Simulation summary

Q: What does r²SCAN give for platinum at the iridium position (Pt<sub>Ir</sub>) in CoSb2-type IrN<sub>2</sub> (on 1 of 12 sublattice sites)?
A: The unit cell dimension a is 4.845 Å, the unit cell dimension b is 4.898 Å, the lattice constant c is 4.878 Å, the mean dopant–neighbour distance over the 6 closest atoms is 2.089 Å and the change in cell volume per atom is 0.572 %.

Task: estimate the HSE06 result for rhombohedral IrAlF<sub>6</sub> (space group R-3).
Answer: unit cell dimension a 4.992 Å and lattice constant c 13.13 Å

Q: What does r²SCAN give for arsenic at the tin position (As<sub>Sn</sub>) (site 5 of 7) in trigonal Sn<sub>7</sub>Ge<sub>6</sub>Si<sub>3</sub> (space group P3m1) (on 1 of 21 sublattice sites)?
A: The unit cell dimension a is 4.236 Å, the lattice constant c is 28.08 Å, the mean dopant–neighbour distance over the 4 closest atoms is 2.582 Å and the change in cell volume per atom is -0.591 %.

Task: estimate the r²SCAN result for tantalum at the tungsten position (Ta<sub>W</sub>) in orthorhombic W<sub>2</sub>ReO<sub>9</sub> (space group Cmmm) (on 1 of 4 sublattice sites).
Answer: unit cell dimension a 7.440 Å, unit cell dimension b 12.79 Å, lattice constant c 3.808 Å, mean dopant–neighbour distance over the 6 closest atoms 1.963 Å and change in cell volume per atom 1.144 %

Task: estimate the r²SCAN result for hafnium at the calcium position (Hf<sub>Ca</sub>) in cubic CaAgCu<sub>4</sub> (space group F-43m) (on 1 of 4 sublattice sites).
Answer: unit cell dimension a 7.055 Å, mean dopant–neighbour distance over the 16 closest atoms 2.903 Å and change in cell volume per atom -2.262 %

Task: estimate the HSE06 result for orthorhombic RbKS (space group Pnma).
Answer: unit cell dimension a 8.300 Å, unit cell dimension b 4.999 Å and lattice constant c 9.505 Å

Q: What does GGA-PBEsol give for manganese at the iron position (Mn<sub>Fe</sub>) in hexagonal Ni<sub>3</sub>Fe (space group P6<sub>3</sub>/mmc) (on 1 of 6 sublattice sites)?
A: The unit cell dimension a is 4.948 Å, the lattice constant c is 4.014 Å, the mean dopant–neighbour distance over the 12 closest atoms is 2.483 Å and the change in cell volume per atom is 0.352 %.

Task: estimate the r²SCAN result for cadmium at the silver position (Cd<sub>Ag</sub>) (next to 2 Ag and 10 Au) in monoclinic Au<sub>7</sub>Ag<sub>3</sub> (space group C2/m) (16.7% Cd doping).
Answer: unit cell dimension a 14.83 Å, unit cell dimension b 4.132 Å, lattice constant c 5.822 Å, mean dopant–neighbour distance over the 12 closest atoms 2.922 Å and change in cell volume per atom 0.589 %

Q: What does r²SCAN give for Si_{Al} in InGaAl₂N₄ (space group I4̄2m, no. 121) (site fraction 1/8)?
A: The unit cell dimension a is 4.559 Å, the lattice constant c is 9.083 Å, the mean dopant–neighbour distance over the 4 closest atoms is 1.795 Å and the change in cell volume per atom is 0.027 %.

Task: estimate the r2SCAN+D3(BJ) result for monoclinic TiSTe (space group P2/m).
Answer: unit cell dimension a 6.204 Å, unit cell dimension b 3.485 Å and lattice constant c 6.466 Å

Q: What does HSE06 give for gold at the aluminum position (Au<sub>Al</sub>) in orthorhombic MgAl<sub>2</sub>O<sub>4</sub> (space group Cmcm) (on 1 of 12 sublattice sites)?
A: The unit cell dimension a is 2.823 Å, the unit cell dimension b is 9.275 Å, the lattice constant c is 9.389 Å, the mean dopant–neighbour distance over the 6 closest atoms is 2.122 Å and the change in cell volume per atom is 3.464 %.

Task: estimate the r²SCAN result for cadmium at the copper position (Cd<sub>Cu</sub>) in hexagonal Au<sub>4</sub>CuSn<sub>3</sub> (space group P-6m2) (on 1 of 4 sublattice sites).
Answer: unit cell dimension a 4.195 Å, lattice constant c 11.41 Å, mean dopant–neighbour distance over the 6 closest atoms 2.879 Å and change in cell volume per atom 1.157 %

Q: What does r²SCAN give for strontium at the barium position (Sr<sub>Ba</sub>) in tetragonal BaAgSeF (space group P4/nmm) (on 1 of 8 sublattice sites)?
A: The unit cell dimension a is 4.332 Å, the lattice constant c is 9.466 Å, the mean dopant–neighbour distance over the 4 closest atoms is 2.480 Å and the change in cell volume per atom is -1.194 %.

Task: estimate the r²SCAN result for rhombohedral Zr<sub>2</sub>TiMoC<sub>4</sub> (space group R3m).
Answer: unit cell dimension a 3.202 Å and lattice constant c 31.29 Å

Q: What does r²SCAN give for Zn4S2SeTe (space group P3m1)?
A: The unit cell dimension a is 3.986 Å and the lattice constant c is 26.19 Å.

Task: estimate the r²SCAN result for zirconium at the vanadium position (Zr<sub>V</sub>) in palmierite-type Ba<sub>3</sub>V<sub>2</sub>O<sub>8</sub> (on 1 of 4 sublattice sites).
Answer: unit cell dimension a 5.856 Å, lattice constant c 21.39 Å, mean dopant–neighbour distance over the 4 closest atoms 1.953 Å and change in cell volume per atom 2.960 %